## amorphous SiO2 surface with an OH density of 4.1 nm⁻², etch step (*O)2SiF2 + HF(g) + HF(g) → (*O)SiF3 + *OH + HF(g) (HF breaking the Si-O back bond, with a second HF as the proton's relay), one Si at the site coordinated before the step to F at 1.58 and 1.58 Å and O at 1.59 and 1.61 Å, 1.45 nm² simulation cell
ωB97M-V//r²SCAN+rVV10 results
remark: r2SCAN+rVV10 missed its lab check on barriers; a better way to the gas may need less; one patch of a glass that a learned potential made; one site of one small amorphous model; the reference surface relaxed to a lower form; the surface is metastable, as it has a lower form
effective barrier including desorption, defined as the largest rise from any state to a later state: 0.94 eV

## non-crystalline InGaZnO4, In atom (bonded to 5 O; 3.90 Å from the defect) at interstitial H (charge -1; as a hydroxyl; nearest metals Zn at 2.3 Å, Ga at 2.3 Å, Ga at 2.5 Å, Ga at 2.6 Å and Zn at 2.9 Å)
r²SCAN results
remark: not checked against measurements; a learned potential made the glass; it may ionize in a larger cell; metals trap two of the electrons, and in HSE06 such forms are almost never as stable as charge +1; without the cell's charged background, about 0.2 eV higher per unit of positive charge; with the core hole its sign may differ
In 1s BE shift (initial state only) vs. mean In BE of the defect-free film: 0.11 eV
defect-induced initial-state shift in the In 1s binding energy of the same atom: -0.04 eV

## individual copper atom on otherwise adsorbate-free W2N(001) with a tetragonal β-Mo2N-type lattice
transition-state theory on RPBE with rev-vdW-DF2's prefactor results
remark: the same calculation in r2SCAN+rVV10 missed its lab check on barriers; the surface is metastable, as it has a lower form
rate constant k_hop(25 °C) per path, second easiest direction: 0.016 s⁻¹
rate constant k_hop(100 °C) per path, second easiest direction: 15 s⁻¹
rate constant k_hop(250 °C) per path, second easiest direction: 37000 s⁻¹
rate constant k_hop(400 °C) per path, second easiest direction: 2.7e+06 s⁻¹

## the gas-phase dissociative electron attachment e⁻ + As(OEt) → As + OEt⁻
r²SCAN-D4//ωB97X-D3(BJ) results
remark: not checked against measurements
thermochemical onset at 0 K: 1.15 eV

## (2×1)-reconstructed Si(100) surface with each dimer atom capped by a single Cl, etch step (*Si)2(*SiCl)SiCl + HF(g) → (*Si)2(*SiCl)SiF + HCl(g) (HF replacing Cl), computational cell spanning 1.18 nm² in the surface plane
HSE06-D3(BJ)//r²SCAN+rVV10 with a CCSD(T) cluster correction results
remark: not checked against measurements
reactant adsorption energy (negative if bound): -0.11 eV
energy of the separated products relative to the separated reactants: -0.12 eV
energy of the adsorbed products relative to the separated reactants: -0.29 eV
desorption energy E_des of the volatile product: 0.17 eV

## amorphous In-Ga-Zn oxide (In:Ga:Zn = 1:1:4), Ga atom (bonded to 4 O; 2.31 Å from the defect) at an O vacancy (charge +2; the missing O was bonded to 1 Ga and 3 Zn; nearest metals Zn at 1.8 Å, Zn at 2.3 Å, Zn at 2.3 Å, Ga at 2.3 Å and Ga at 3.2 Å)
LAK on r²SCAN geometries results
remark: such values missed their lab check; a learned potential made the glass; includes a lasting rearrangement of the glass
⁷¹Ga quadrupolar coupling constant C_Q: 26.9 MHz

## β-Si3N4(0001) with 6.0 Cl and 6.0 NH per nm², recoil ejection of Cl from the surface, Cl knocked outward at 0° to the surface normal, no atom higher, 1 Cl-Si bond to the substrate, 1.50 nm² supercell at 0 K
r²SCAN results
remark: not checked against measurements
unrelaxed removal energy of neutral Cl (all atoms fixed): 4.84 eV

## bare Ru(0001), reaction HfCl4 → HfCl3* + Cl* at a full inhibitor layer of methanethiol (bound by MeSH → CH3S* + ½ H2; 6.3 per nm²), 1.57 nm² cell
rev-vdW-DF2//r²SCAN+rVV10 results
remark: not checked against measurements; an unconfirmed saddle
transition-state energy relative to the separated reactants: -0.14 eV
activation energy from the adsorbed state: 0.61 eV
change in transition-state energy due to the inhibitor (inhibited − uninhibited, most favorable site on each): 2.18 eV

## gaseous ZnCl(NEtMe)
PBE0-D3(BJ) results
r(Zn-Cl) between the central atom and the ligand: 2.075 Å
r(Zn-N) between the central atom and the ligand: 1.793 Å
central Zn atomic charge from intrinsic atomic orbitals: 1.33 e
Bader partial charge on the Zn centre: 1.08 e

## amorphous In-Ga oxide (In:Ga = 1:5), Ga atom (bonded to 4 O at 1.81 to 1.88 Å) (the higher in coupling of 2 such), defect-free, quenched sample 2
HSE06 on r²SCAN geometries results
remark: such values missed their lab check; a learned potential made the glass
⁷¹Ga quadrupolar coupling constant C_Q: -13.6 MHz

## amorphous mixed oxide of indium, gallium and zinc in the atomic proportions 4:1:1, Zn atom (bonded to 4 O and 1 H; to 5 O without the defect; 2.19 Å from the defect) at an O vacancy holding one H (charge +1; as H on metal; the missing O was bonded to 2 In, 1 Ga and 1 Zn; nearest metals Ga at 2.0 Å, Zn at 2.2 Å, In at 2.4 Å, In at 2.6 Å and In at 2.8 Å)
LAK on r²SCAN geometries results
remark: such values missed their lab check; a learned potential made the glass; the sign means little, as η is near 1
C_Q (e²qQ/h) of ⁶⁷Zn: 21.2 MHz

## neutral P atom interacting with a neutral Te atom in vacuum, energetically lowest electronic state obtained
scalar-relativistic r²SCAN results
E_HOMO at R = 1.2 Å: -2.89 eV
E_HOMO at R = 1.3 Å: -2.98 eV
E_HOMO at R = 1.4 Å: -3.11 eV
E_HOMO at R = 1.5 Å: -3.27 eV
E_HOMO at R = 1.6 Å: -3.47 eV
E_HOMO at R = 1.8 Å: -3.91 eV

## Bi2Pt3Se2 (space group I213, no. 199), DFT-r2SCAN optimised crystal structure
PBEsol + Boltzmann transport with a constant mean free path results
remark: not checked against measurements
relative resistivity change in a transverse magnetic field (orbital effect, averaged over three axes, B times mean free path of 100 T nm): 1.2 %
relative resistivity change in a transverse magnetic field (orbital effect, averaged over three axes, B times mean free path of 1000 T nm): 55 %
three-axis-averaged longitudinal orbital magnetoresistance at Bλ = 100 T·nm: 0.61 %
three-axis-averaged longitudinal orbital magnetoresistance at Bλ = 1000 T·nm: 19 %

## gas-phase dissociative electron attachment e⁻ + C6H5F → C6H4F⁻ (SMILES Fc1[c]cccc1) + H, parent molecule: fluorobenzene
r²SCAN-D4//ωB97X-D3(BJ) results
remark: not checked against measurements
thermochemical onset at 0 K: 3.16 eV

## Ta((CH3)3CN)(N(CH3)2)2(NH3) adsorbed on N-terminated ε-TaN(10-11)
rev-vdW-DF2 results
Bader charge on the adsorbate (net): 0.01 e
ΔWF on adsorption, 1.96 nm² per adsorbate: -1.13 eV
highest-frequency harmonic mode of the adsorbate: 3455 1/cm

## Ir3Si4 (space group Pnma)
optB88-vdW//rev-vdW-DF2 results
heat of formation at 298 K from harmonic phonons: -0.568 eV/atom

## dissociation of adsorbed C2H2 into 2 adsorbed CH on Si-terminated IrSi(011) (lattice parameters b < a < c)
rev-vdW-DF2 results
remark: not checked against measurements
reaction energy with each species adsorbed separately: 1.41 eV

## H-precovered Si(001)-(2×1), reaction site excepted, with one C atom in the subsurface directly under the site, reaction Ge2H6(g) → GeH3* + GeH3* (dissociative adsorption) at the two atoms of one dimer (bare Si and bare Si), cell cross-section 2.36 nm² parallel to the surface
transition-state theory on rev-vdW-DF2//r²SCAN+rVV10 results
remark: r2SCAN+rVV10 missed its lab check on barriers; a lower path may exist
log10 k (s⁻¹) for barrier crossing from the adsorbed state, 800 °C: 8.1
log10 k (s⁻¹) for barrier crossing from the adsorbed state, 1000 °C: 8.7

## Ir(111), with a quarter layer of O in fcc hollows (2×2), surface Ir atom (bonded to 9 Ir, and to Cl of the adsorbate; 1.2 Å below the adsorbate-free surface's top heavy atom; one of 2 alike) beside intact adsorbed TiCl4, coverage 0.98 per nm²
PBEsol ΔSCF on r²SCAN+rVV10 geometries results
remark: its lab check passed, but had no case like this
Ir 4f7/2 BE (vs. EF, one-point calibration to experiment): 60.50 eV
Ir 4f7/2 core-level shift with respect to the substrate line: -0.30 eV

## Ta(NtBu)(NEt2)3 adsorbed on amorphous HfO2 with 6.7 OH per nm², coverage 0.42 per nm², intact
r²SCAN+rVV10 results
remark: one small patch, and a learned potential made the glass; at best metastable, as a reacted form is lower in r2SCAN+rVV10
Bader charge on the adsorbate (net, positive for electron loss): 0.03 e
adsorption-induced vacuum level shift: -0.08 eV

## R-stacked bilayer BN switching from Ab Bc to Ab Ca stacking by interlayer sliding, biaxial strain of +1%, stacking sequence read from the bottom up, capital letters denote anions
r²SCAN+rVV10 results
remark: not checked against measurements
shear domain-wall energy per unit length in the FK model: 0.757 eV/nm
γDW (tensile, Frenkel-Kontorova): 1.187 eV/nm
tensile DW width (FK model): 10.51 nm

## indium gallium oxide (amorphous, 3 In per 1 Ga), O atom (bonded to 2 In and 1 Ga; to 3 In and 1 Ga without the defect; 2.83 Å from the defect) at interstitial H (charge -1; as H on metal; nearest metals In at 1.9 Å, In at 2.0 Å, Ga at 2.8 Å, Ga at 3.2 Å and In at 3.4 Å)
r²SCAN results
remark: not checked against measurements; a learned potential made the glass; usually not the lowest form at this charge; without the cell's charged background, about 0.2 eV higher per unit of positive charge; with the core hole its sign may differ
O 1s BE shift (initial state only) vs. mean O BE of the defect-free film: -0.09 eV
defect-induced initial-state shift in the O 1s binding energy of the same atom: -0.05 eV

## one Mn atom on free-standing monolayer 1H-TaS2 with one S vacancy in the upper face, where it lands from below
rev-vdW-DF2 results
remark: the same calculation in r2SCAN+rVV10 missed its lab check
z − z_mid, with z_mid the mid-plane of the sheet: -2.03 Å

## H2O2 + Ge(OH)(GeH3)3 → H2O + Ge(OH)(GeH3)2(OGeH3) (in water), undissociated species, c = 1 mol/L, pure H2O as implicit solvent only
LC-ωPBE-D3(BJ)/SMD//B3LYP-D4 results
remark: checked against only a few measurements
change in Gibbs energy on reaction at 25 °C: -361.5 kJ/mol

## Cu (space group Fm-3m), solute Al on the (100) surface, unreconstructed, with the step along [011], on the vicinal (9 -1 1) surface with terraces 11.4 Å wide, one Al per 7.6 Å of step, with Al in place of a top-layer Cu atom in the terrace's middle
GGA-PBEsol results
perpendicular distance d⊥ above the bulk-terminated terrace: 0.05 Å
minimum Al-Cu distance: 2.51 Å

## gaseous InCl3(py), name: trichloro(pyridine)indium
ωB97M-V//ωB97X-D3(BJ) results
remark: not checked against measurements
VIE: 10.74 eV
adiabatic ionization energy: 9.70 eV
E(neutral) − E(anion) with both at the neutral equilibrium geometry: 0.79 eV
adiabatic electron affinity: 1.34 eV
anion vertical detachment energy: 1.70 eV

## CF4 adsorbed on fluorinated wurtzite ZnO(10-10), with 11.9 F per nm², coverage 0.75 per nm², intact
ωB97M-V//r²SCAN+rVV10 results
remark: not checked against measurements; the surface is metastable, as it has a lower form
E_ads (negative for stable adsorption): -0.28 eV

## the reaction MoCl4* + B* → MoCl3* + BCl* on Mo(321)
r²SCAN+rVV10//rev-vdW-DF2 results
remark: the same calculation in rev-vdW-DF2 missed its lab check; a lower path, on which other bonds change too, may exist; a reactant or product has no intact minimum
activation barrier from reactants adsorbed at infinite separation: 1.15 eV

## W(110) (bare) versus SiOCH, represented by methylated amorphous SiO2 with 2.8 Si–CH3 and 1.4 OH per nm², initial uptake of bis(ethylcyclopentadienyl)ruthenium after the inhibitor acetic acid (100 Pa; a full layer wherever it stays), precursor pressure at the surface 10 Pa
transition-state theory on r²SCAN+rVV10 (no better than guessing on published processes) results
remark: this method missed its lab check on sticking probabilities; first steps on ideal surfaces, not a film's selectivity; one patch of a glass that a learned potential made; the slab may have a lower form; this approach missed its lab check on selectivity; uptake on W(110) is rough
log10 of the ratio of the uptake rate on W(110) to that on SiOCH at 150 °C: -10.5
log10 of the ratio of the uptake rate on W(110) to that on SiOCH at 250 °C: -9.7
log10 of the ratio of the uptake rate on W(110) to that on SiOCH at 350 °C: -9.0

## surface decomposition of HCHO* to HCO* + H* on the Al termination of Al3Ta(110)
harmonic transition-state theory on RPBE//rev-vdW-DF2 results
lg(k_fwd/s⁻¹) at 200 °C: 5.4
lg(k_fwd/s⁻¹) at 300 °C: 6.8
lg(k_fwd/s⁻¹) at 400 °C: 7.9
log10 of the reactive sticking coefficient at 300 °C: -3.7

## RhCl(CO) adsorbed on Rh(111) precovered with 6.0 N per nm², 1.01 nm² cell
rev-vdW-DF2 results
remark: the layer has a lower arrangement that the search missed
Bader charge on the adsorbate (net): 0.13 e
change in work function due to adsorption: -0.12 eV
highest-frequency harmonic mode of the adsorbate: 2010 1/cm

## Zr3Al (space group Pm-3m), interstitial N
GGA-PBEsol results
remark: not checked against measurements
E_f − E_f,min for N sites, Zr-rich limit bounded by zero native defect formation energy: 0.00 eV
E_f − E_f,min for N sites, Al-rich limit bounded by zero native defect formation energy: 0.00 eV
E_f − E_f,min for N sites at mid-range chemical potentials: 0.00 eV